Calculated properties

| formula | symmetry | system | functional | remark | work function [eV] |
|---|---|---|---|---|---|
| Au2Zn3(0001) surface | P-3m1 | 10.6 Å thick layer | DFT-HSE06 | doubtful | 4.31 |
| Ca2Pd2Sr(100) surface | P4/mbm | 15.8 Å thick layer | WC | - | 1.84 |
| AgCu5Ni2(110) surface | Pmm2 | 6.2 Å thick layer | DFT-PBEsol | - | 4.95 |
| Au5Cu4 | - | (001) film, about 7 Å thick | DFT (LDA) | - | 4.81 |
| NiAl2 | Immm | (100) surface, 4.7 Å film | DFT-r2SCAN | - | 4.53 |
| Ga2In4Sr3(010) surface | C2/m | 9.7 Å thick layer | SG4 | - | 3.45 |
| Mg3ScY2(110) surface | P4/mmm | 7.8 Å thick layer | DFT-HSE06 | - | 3.71 |
| CoS6Ti3(11-20) surface | R-3 | 5.7 Å thick layer | DFT-HSE06 | - | 5.12 |
| F6PdSb(001) surface | Fm-3m | 12.5 Å thick layer | DFT-HSE06 | - | 6.52 |
| Co2NiSi4Ti2(11-20) surface | P-3m1 | 5.7 Å thick layer | DFT-r2SCAN | - | 4.35 |
| AlCl3 | - | Zn_Al center in a sheet, site fraction 1/8 | r2SCAN+rVV10 | - | 8.05 |
| LaSc2Y2 | - | (101) film, ca. 12 Å thick, in the ordered crystal's own setting | DFT-PBEsol | - | 3.07 |
| FeGe2 | - | (100) film, about 9 Å thick | DFT-HSE06 | doubtful | 4.82 |
| SbTeU(100) surface | P4/nmm | 10.6 Å thick layer | DFT-r2SCAN | - | 4.15 |
| MoTaTe4 | - | Bi_Te center (site 2 of 4) in a sheet, site fraction 1/24 | HSEsol | doubtful | 5.05 |
| SSe2Sn2Te(110) surface | Imm2 | 16.3 Å thick layer | DFT-r2SCAN | - | 4.86 |
| Mg2Rh(010) surface | Cmcm | 13.6 Å thick layer | DFT-HSE06 | - | 3.65 |
| Ti4TaAl5 | P4/mmm | (110) surface, 4.0 Å film | r2SCAN+SOC | - | 4.03 |
| Ga2Mn3Zn2(100) surface | C2/m | 9.0 Å thick layer | DFT-r2SCAN | - | 4.20 |
| CsSe2V(100) surface | C2/c | 10.5 Å thick layer | vdW-DF-cx | - | 3.12 |
| Pd5SiZn2(100) surface | Pbam | 8.1 Å thick layer | DFT-PBEsol | - | 4.54 |
| BaGa2Al4 | - | (110) film, about 9 Å thick (on the ordered crystal's own axes) | DFT-PBEsol | - | 3.95 |
| RhRuSnZn(110) surface | F-43m | 4.4 Å thick layer | DFT-r2SCAN | - | 4.70 |
| Ag5SSe2(100) surface | Imm2 | 6.6 Å thick layer | DFT-PBEsol | doubtful: the cells may differ in a second way, such as a distortion that only some of them made, so their differences needn't come from the stated change | 5.46 |
| Mo2RhV3(110) surface | P4/mmm | 8.6 Å thick layer | HSE12 | doubtful: the k-mesh, or the interpolation on it, may be too coarse | 4.53 |
| PrCd2 | - | (10-10) film, about 9 Å thick | MGGAC | - | 4.24 |
| SeTaTe | P3m1 | sheet, 2-layer-thick film | TM | doubtful | 4.74 |
| Al2Co2Ti | - | (100) film, ~11 Å thick, outermost Al replaced by Ru | DFT-PBEsol | - | 4.46 |
| Al2C(11-20) surface | P-3m1 | 6.2 Å thick layer | MVS | - | 4.60 |
| CaTcF6 | Fm-3m | (110) surface, 8.8 Å film | DFT-r2SCAN | - | 5.03 |
| CrIr4(001) surface | I4/m | 3.8 Å thick layer | DFT-r2SCAN | doubtful | 5.21 |
| Ga3La(001) surface | C2/m | 20.8 Å thick layer | HSEsol | - | 4.00 |